At the r2SCAN level, Ti2NbB6 (P6/mmm, #191) (no spin) shows a calculated band-gap energy of 0.00 eV.